DFT results

At the HSE06 level, Se at the O position in monoclinic HfO2 (P21/c) (O site with 3 Hf ligands, mean bond length 2.08 Å, net spin moment 0 μB when the charge is +4 and 1 μB when it is +3, metastable geometry at charge +4) (remark: it has rearranged away from the named sites; one charge is never the lowest (negative U); the host also self-traps holes; such barriers missed their lab check, and real ones can be far lower) shows a classical capture barrier from the configuration-coordinate curves (hole capture at charge +3) of 0.00 eV and a Marcus capture barrier (hole capture at charge +3) of 0.00 eV.
At the HSE06 level, Ir at an interstitial site in α-quartz SiO2 (P3221) (total magnetic moment 2 μB for q = +1 and 1 μB for q = 0, metastable configuration at q = +1) (remark: such barriers missed their lab check, and real ones can be far lower) shows a classical capture barrier from the configuration-coordinate curves (electron capture at charge +1) of 1.77 eV, a Marcus capture barrier (electron capture at charge +1) of 0.49 eV and a Marcus capture barrier (hole capture at charge 0) of 0.61 eV.